La2AuIn8 (P4/mmm), Ba substituting for La, 1 in 8 by DFT (r2SCAN) => substitutional energy 0.97 eV
Zr2FeAl3 (R-3m), Sc substituting for Zr, 1 in 8 by DFT (r2SCAN) => substitutional energy 0.10 eV
monoclinic niobium ditelluride (C2/m), Mg replacing Nb (site 2 of 2), on 1 of 9 sublattice sites by DFT-PBEsol => substitutional energy 1.20 eV
Ruddlesden-Popper Ba2ZrO4 (I4/mmm), Hf substituting for Ba, 1 in 10 by DFT (r2SCAN) (remark: doubtful) => substitutional energy 3.33 eV
cubic AlMo₂Ti (F4̄3m), Ni replacing Al, on 1 of 16 sublattice sites by DFT (LDA) (remark: doubtful: it includes the strain energy of another functional's geometry) => substitutional energy -0.20 eV
monoclinic GaIn₇Te₄Se₄ (Pm), Bi replacing Te (site 1 of 4), on 1 of 8 sublattice sites by rVV10 => substitutional energy 1.28 eV
hexagonal Nb₃Te₄ (P6₃/m), Mn replacing Nb, on 1 of 18 sublattice sites by DFT (r2SCAN) => substitutional energy 0.63 eV
ScAlN2 (C2/m), Sn substituting for Al (site 3 of 3), 1 in 8 by DFT-PBEsol => substitutional energy 3.92 eV
CdHg3SeTe3 (R3m), Br substituting for Se, 1 in 4 by r²SCAN+D4 => substitutional energy -0.08 eV
Ga3Al2B3P8 (P222), Ge substituting for Ga (site 2 of 2), 1 in 6 by DFT-PBEsol => substitutional energy 1.22 eV
tetragonal CuBa₂Ge₂O₇ (P4̄2₁m), P replacing O (next to 2 Ge), on 1 of 28 sublattice sites by DFT-PBEsol (remark: doubtful) => substitutional energy 5.31 eV
hexagonal GaNb₃C₂ (P6₃/mmc), Zr replacing Nb (3-fold site), on 1 of 24 sublattice sites by TM (remark: doubtful: it includes the strain energy of another functional's geometry) => substitutional energy -0.35 eV
tetragonal NiVLaP₂ (I4̄m2), Ca replacing La, on 1 of 5 sublattice sites by DFT (r2SCAN) => substitutional energy 0.80 eV
orthorhombic Rh₃Nb₁₃ (Amm2), Pt replacing Rh (next to 11 Nb and 3 Rh), on 1 of 6 sublattice sites by r²SCAN+D3(BJ)-ATM => substitutional energy -0.40 eV
In2S3 (I41/amd), Hg substituting for In (site 2 of 3), 1 in 16 by r²SCAN+rVV10 => substitutional energy 2.39 eV
Au3Ag (Cmmm), Cu substituting for Ag, 1 in 8 by DFT (LDA) (remark: doubtful: it includes the strain energy of another functional's geometry) => substitutional energy 0.27 eV